Computed values

InGaSSe [P3m1] | LDA | orientationally averaged effective hole mass (harmonic average): 0.194 m0
tetragonal LaPd2Sb2 [P4/nmm, tetragonal], (100) facet, film 7.0 angstroms in thickness | r2SCAN+rVV10 (remark: doubtful) | mean density of states in a window of roughly ±0.2 eV centred on E_F: 0.485 states/eV per atom
chalcopyrite CuBS2, (110) facet, film 3.5 angstroms in thickness | PBE | ionization energy: 5.83 eV
LaOBiSe2, sheet | PBEsol+D3(BJ) (remark: doubtful: it includes the strain energy of another functional's geometry) | formation enthalpy: -1.63 eV atom⁻¹